First-principles data

When an O vacancy complexed with NH near the amorphous HfO2/monolayer WS2 interface (distance from interface 1 into the amorphous HfO2: 1.1 Å) is calculated with HISS (remark: one site in one model; one charge is only metastable; the glass itself may hold the carrier; the passivant doesn't stay bonded at the defect; the same calculation in HSE06 missed its lab check), the (+3/+2) charge transition level above the VBM of monolayer WS2 is -0.71 eV.